compound	space group	theory	result
C15H12N2O6	P-1, triclinic	r2SCAN+rVV10	electrons per atom (filled shells, C 2p) 2.6; band centre from the valence band top (filled shells, C 2p) -4.62 eV; electrons per atom (filled shells, H 1s) 0.7; band centre from the valence band top (filled shells, H 1s) -5.06 eV; electrons per atom (filled shells, O 2p) 4.5; band centre from the valence band top (filled shells, O 2p) -3.23 eV
C16H36Cu2F12N6O4P2	P-1, triclinic	r2SCAN+rVV10	electrons per atom (filled shells, C 2p) 2.8; band centre from the valence band top (filled shells, C 2p) -5.90 eV; electrons per atom (filled shells, P 3p) 0.8; band centre from the valence band top (filled shells, P 3p) -9.08 eV; electrons per atom (filled shells, O 2p) 4.8; band centre from the valence band top (filled shells, O 2p) -3.91 eV